Relaxed structures from a DFT study of TiSi2 (Cmcm); C49 structure, axes a < c < b, in tension along [010]

They can include metastable forms, forms that only their symmetry keeps from distorting, and reference structures, such as a clean host or a free molecule. Many lattices were held, and may come from another functional.

The crystal (TiSi2), relaxed in r2SCAN with its tensile strain held at 1% and its other strains free:
{"group": "Cmcm", "cell": {"a": 3.52, "b": 13.659, "c": 3.561}, "sites": [["Si", "4c", 0, 0.2497, 0.75], ["Si", "4c", 0, 0.4423, 0.25], ["Ti", "4c", 0, 0.1038, 0.25]]}

The crystal (TiSi2), relaxed in r2SCAN with its tensile strain held at 2.5% and its other strains free:
{"group": "Cmcm", "cell": {"a": 3.512, "b": 13.862, "c": 3.553}, "sites": [["Si", "4c", 0, 0.2498, 0.25], ["Si", "4c", 0, 0.4431, 0.75], ["Ti", "4c", 0, 0.1046, 0.75]]}

The crystal (TiSi2), relaxed in r2SCAN with its tensile strain held at 5% and its other strains free:
{"group": "Cmcm", "cell": {"a": 3.498, "b": 14.2, "c": 3.543}, "sites": [["Si", "4c", 0, 0.2499, 0.75], ["Si", "4c", 0, 0.4442, 0.25], ["Ti", "4c", 0, 0.1059, 0.25]]}

The crystal (TiSi2), relaxed in r2SCAN with its tensile strain held at 7.5% and its other strains free:
{"group": "Cmcm", "cell": {"a": 3.482, "b": 14.538, "c": 3.535}, "sites": [["Si", "4c", 0, 0.2499, 0.25], ["Si", "4c", 0, 0.4452, 0.75], ["Ti", "4c", 0, 0.1073, 0.75]]}

The crystal (TiSi2), relaxed in r2SCAN with its tensile strain held at 10% and its other strains free:
{"group": "Cmcm", "cell": {"a": 3.467, "b": 14.876, "c": 3.526}, "sites": [["Si", "4c", 0, 0.25, 0.25], ["Si", "4c", 0, 0.446, 0.75], ["Ti", "4c", 0, 0.1087, 0.75]]}

The crystal (TiSi2), relaxed in r2SCAN with its tensile strain held at 12.5% and its other strains free:
{"group": "Cmcm", "cell": {"a": 3.456, "b": 15.214, "c": 3.516}, "sites": [["Si", "4c", 0, 0.2503, 0.25], ["Si", "4c", 0, 0.4468, 0.75], ["Ti", "4c", 0, 0.11, 0.75]]}

The crystal (TiSi2), relaxed in r2SCAN with its tensile strain held at 15% and its other strains free:
{"group": "Cmcm", "cell": {"a": 3.443, "b": 15.552, "c": 3.505}, "sites": [["Si", "4c", 0, 0.2506, 0.25], ["Si", "4c", 0, 0.4475, 0.75], ["Ti", "4c", 0, 0.1113, 0.75]]}

The crystal (TiSi2), relaxed in r2SCAN with its tensile strain held at 17.5% and its other strains free:
{"group": "Cmcm", "cell": {"a": 3.434, "b": 15.89, "c": 3.493}, "sites": [["Si", "4c", 0, 0.2508, 0.75], ["Si", "4c", 0, 0.448, 0.25], ["Ti", "4c", 0, 0.1127, 0.25]]}

The crystal (TiSi2), relaxed in r2SCAN with its tensile strain held at 20% and its other strains free:
{"group": "Cmcm", "cell": {"a": 3.426, "b": 16.229, "c": 3.477}, "sites": [["Si", "4c", 0, 0.251, 0.25], ["Si", "4c", 0, 0.4484, 0.75], ["Ti", "4c", 0, 0.1144, 0.75]]}

The crystal (TiSi2), relaxed in r2SCAN with its tensile strain held at 25% and its other strains free:
{"group": "Cmcm", "cell": {"a": 3.411, "b": 16.905, "c": 3.438}, "sites": [["Si", "4c", 0, 0.2511, 0.25], ["Si", "4c", 0, 0.4495, 0.75], ["Ti", "4c", 0, 0.12, 0.75]]}

The crystal (TiSi2), relaxed in r2SCAN with its tensile strain held at 27.5% and its other strains free:
{"group": "Cmcm", "cell": {"a": 3.401, "b": 17.243, "c": 3.409}, "sites": [["Si", "4c", 0, 0.2509, 0.25], ["Si", "4c", 0, 0.4504, 0.75], ["Ti", "4c", 0, 0.1246, 0.75]]}

The crystal (TiSi2), relaxed in r2SCAN with its tensile strain held at 22.5% and its other strains free:
{"group": "Cmcm", "cell": {"a": 3.418, "b": 16.567, "c": 3.462}, "sites": [["Si", "4c", 0, 0.251, 0.25], ["Si", "4c", 0, 0.4488, 0.75], ["Ti", "4c", 0, 0.117, 0.75]]}

The crystal (TiSi2), relaxed in r2SCAN with its tensile strain held at 26.25% and its other strains free:
{"group": "Cmcm", "cell": {"a": 3.41, "b": 17.074, "c": 3.424}, "sites": [["Si", "4c", 0, 0.2512, 0.75], ["Si", "4c", 0, 0.4498, 0.25], ["Ti", "4c", 0, 0.122, 0.25]]}

The crystal (TiSi2), relaxed in r2SCAN with its tensile strain held at 23.78% and its other strains free:
{"group": "Cmcm", "cell": {"a": 3.415, "b": 16.74, "c": 3.451}, "sites": [["Si", "4c", 0, 0.2511, 0.25], ["Si", "4c", 0, 0.4491, 0.75], ["Ti", "4c", 0, 0.1184, 0.75]]}

The crystal (TiSi2), relaxed in PBEsol with its tensile strain held at 1% and its other strains free:
{"group": "Cmcm", "cell": {"a": 3.51, "b": 13.485, "c": 3.555}, "sites": [["Si", "4c", 0, 0.2496, 0.25], ["Si", "4c", 0, 0.4405, 0.75], ["Ti", "4c", 0, 0.103, 0.75]]}

The crystal (TiSi2), relaxed in PBEsol with its tensile strain held at 2.5% and its other strains free:
{"group": "Cmcm", "cell": {"a": 3.501, "b": 13.685, "c": 3.548}, "sites": [["Si", "4c", 0, 0.2496, 0.75], ["Si", "4c", 0, 0.4412, 0.25], ["Ti", "4c", 0, 0.1038, 0.25]]}

The crystal (TiSi2), relaxed in PBEsol with its tensile strain held at 5% and its other strains free:
{"group": "Cmcm", "cell": {"a": 3.486, "b": 14.019, "c": 3.537}, "sites": [["Si", "4c", 0, 0.2497, 0.25], ["Si", "4c", 0, 0.4424, 0.75], ["Ti", "4c", 0, 0.1051, 0.75]]}

The crystal (TiSi2), relaxed in PBEsol with its tensile strain held at 7.5% and its other strains free:
{"group": "Cmcm", "cell": {"a": 3.468, "b": 14.352, "c": 3.529}, "sites": [["Si", "4c", 0, 0.2497, 0.25], ["Si", "4c", 0, 0.4435, 0.75], ["Ti", "4c", 0, 0.1065, 0.75]]}

The crystal (TiSi2), relaxed in PBEsol with its tensile strain held at 10% and its other strains free:
{"group": "Cmcm", "cell": {"a": 3.454, "b": 14.686, "c": 3.518}, "sites": [["Si", "4c", 0, 0.2497, 0.75], ["Si", "4c", 0, 0.4445, 0.25], ["Ti", "4c", 0, 0.1079, 0.25]]}

The crystal (TiSi2), relaxed in PBEsol with its tensile strain held at 12.5% and its other strains free:
{"group": "Cmcm", "cell": {"a": 3.44, "b": 15.02, "c": 3.509}, "sites": [["Si", "4c", 0, 0.2498, 0.75], ["Si", "4c", 0, 0.4453, 0.25], ["Ti", "4c", 0, 0.1092, 0.25]]}

The crystal (TiSi2), relaxed in PBEsol with its tensile strain held at 15% and its other strains free:
{"group": "Cmcm", "cell": {"a": 3.426, "b": 15.354, "c": 3.5}, "sites": [["Si", "4c", 0, 0.2501, 0.75], ["Si", "4c", 0, 0.446, 0.25], ["Ti", "4c", 0, 0.1105, 0.25]]}

The crystal (TiSi2), relaxed in PBEsol with its tensile strain held at 17.5% and its other strains free:
{"group": "Cmcm", "cell": {"a": 3.411, "b": 15.688, "c": 3.49}, "sites": [["Si", "4c", 0, 0.2503, 0.25], ["Si", "4c", 0, 0.4466, 0.75], ["Ti", "4c", 0, 0.1119, 0.75]]}

The crystal (TiSi2), relaxed in PBEsol with its tensile strain held at 20% and its other strains free:
{"group": "Cmcm", "cell": {"a": 3.401, "b": 16.021, "c": 3.478}, "sites": [["Si", "4c", 0, 0.2505, 0.25], ["Si", "4c", 0, 0.4471, 0.75], ["Ti", "4c", 0, 0.1135, 0.75]]}

The crystal (TiSi2), relaxed in PBEsol with its tensile strain held at 22.5% and its other strains free:
{"group": "Cmcm", "cell": {"a": 3.389, "b": 16.355, "c": 3.466}, "sites": [["Si", "4c", 0, 0.2506, 0.25], ["Si", "4c", 0, 0.4475, 0.75], ["Ti", "4c", 0, 0.1152, 0.75]]}

The crystal (TiSi2), relaxed in PBEsol with its tensile strain held at 27.5% and its other strains free:
{"group": "Cmcm", "cell": {"a": 3.368, "b": 17.023, "c": 3.423}, "sites": [["Si", "4c", 0, 0.2511, 0.25], ["Si", "4c", 0, 0.4485, 0.75], ["Ti", "4c", 0, 0.1209, 0.75]]}

The crystal (TiSi2), relaxed in PBEsol with its tensile strain held at 25% and its other strains free:
{"group": "Cmcm", "cell": {"a": 3.378, "b": 16.689, "c": 3.449}, "sites": [["Si", "4c", 0, 0.2508, 0.75], ["Si", "4c", 0, 0.448, 0.25], ["Ti", "4c", 0, 0.1177, 0.25]]}

The crystal (TiSi2), relaxed in PBEsol with its tensile strain held at 30% and its other strains free:
{"group": "Cmcm", "cell": {"a": 3.356, "b": 17.356, "c": 3.391}, "sites": [["Si", "4c", 0, 0.2511, 0.25], ["Si", "4c", 0, 0.449, 0.75], ["Ti", "4c", 0, 0.125, 0.75]]}

The crystal (TiSi2), relaxed in RPBE with its tensile strain held at 1% and its other strains free:
{"group": "Cmcm", "cell": {"a": 3.56, "b": 13.793, "c": 3.592}, "sites": [["Si", "4c", 0, 0.2498, 0.75], ["Si", "4c", 0, 0.4416, 0.25], ["Ti", "4c", 0, 0.1039, 0.25]]}

The crystal (TiSi2), relaxed in RPBE with its tensile strain held at 2.5% and its other strains free:
{"group": "Cmcm", "cell": {"a": 3.551, "b": 13.998, "c": 3.585}, "sites": [["Si", "4c", 0, 0.2498, 0.75], ["Si", "4c", 0, 0.4424, 0.25], ["Ti", "4c", 0, 0.1047, 0.25]]}

The crystal (TiSi2), relaxed in RPBE with its tensile strain held at 5% and its other strains free:
{"group": "Cmcm", "cell": {"a": 3.534, "b": 14.34, "c": 3.576}, "sites": [["Si", "4c", 0, 0.2498, 0.75], ["Si", "4c", 0, 0.4436, 0.25], ["Ti", "4c", 0, 0.106, 0.25]]}

The crystal (TiSi2), relaxed in RPBE with its tensile strain held at 7.5% and its other strains free:
{"group": "Cmcm", "cell": {"a": 3.517, "b": 14.681, "c": 3.566}, "sites": [["Si", "4c", 0, 0.2498, 0.75], ["Si", "4c", 0, 0.4446, 0.25], ["Ti", "4c", 0, 0.1075, 0.25]]}

The crystal (TiSi2), relaxed in RPBE with its tensile strain held at 10% and its other strains free:
{"group": "Cmcm", "cell": {"a": 3.502, "b": 15.022, "c": 3.558}, "sites": [["Si", "4c", 0, 0.2499, 0.75], ["Si", "4c", 0, 0.4455, 0.25], ["Ti", "4c", 0, 0.1088, 0.25]]}

The crystal (TiSi2), relaxed in RPBE with its tensile strain held at 12.5% and its other strains free:
{"group": "Cmcm", "cell": {"a": 3.49, "b": 15.364, "c": 3.545}, "sites": [["Si", "4c", 0, 0.2501, 0.75], ["Si", "4c", 0, 0.4463, 0.25], ["Ti", "4c", 0, 0.1101, 0.25]]}

The crystal (TiSi2), relaxed in RPBE with its tensile strain held at 15% and its other strains free:
{"group": "Cmcm", "cell": {"a": 3.477, "b": 15.705, "c": 3.534}, "sites": [["Si", "4c", 0, 0.2504, 0.75], ["Si", "4c", 0, 0.447, 0.25], ["Ti", "4c", 0, 0.1115, 0.25]]}

The crystal (TiSi2), relaxed in RPBE with its tensile strain held at 17.5% and its other strains free:
{"group": "Cmcm", "cell": {"a": 3.467, "b": 16.047, "c": 3.521}, "sites": [["Si", "4c", 0, 0.2507, 0.75], ["Si", "4c", 0, 0.4475, 0.25], ["Ti", "4c", 0, 0.1129, 0.25]]}

The crystal (TiSi2), relaxed in RPBE with its tensile strain held at 20% and its other strains free:
{"group": "Cmcm", "cell": {"a": 3.455, "b": 16.388, "c": 3.511}, "sites": [["Si", "4c", 0, 0.2508, 0.75], ["Si", "4c", 0, 0.448, 0.25], ["Ti", "4c", 0, 0.1145, 0.25]]}

The crystal (TiSi2), relaxed in RPBE with its tensile strain held at 22.5% and its other strains free:
{"group": "Cmcm", "cell": {"a": 3.444, "b": 16.73, "c": 3.497}, "sites": [["Si", "4c", 0, 0.2509, 0.75], ["Si", "4c", 0, 0.4485, 0.25], ["Ti", "4c", 0, 0.1163, 0.25]]}

The crystal (TiSi2), relaxed in RPBE with its tensile strain held at 25% and its other strains free:
{"group": "Cmcm", "cell": {"a": 3.436, "b": 17.071, "c": 3.472}, "sites": [["Si", "4c", 0, 0.2511, 0.75], ["Si", "4c", 0, 0.4491, 0.25], ["Ti", "4c", 0, 0.1196, 0.25]]}

The crystal (TiSi2), relaxed in RPBE with its tensile strain held at 27.5% and its other strains free:
{"group": "Cmcm", "cell": {"a": 3.429, "b": 17.412, "c": 3.44}, "sites": [["Si", "4c", 0, 0.2511, 0.25], ["Si", "4c", 0, 0.4499, 0.75], ["Ti", "4c", 0, 0.1239, 0.75]]}

The crystal (TiSi2), relaxed in RPBE with its tensile strain held at 23.6% and its other strains free:
{"group": "Cmcm", "cell": {"a": 3.44, "b": 16.88, "c": 3.486}, "sites": [["Si", "4c", 0, 0.251, 0.75], ["Si", "4c", 0, 0.4488, 0.25], ["Ti", "4c", 0, 0.1178, 0.25]]}
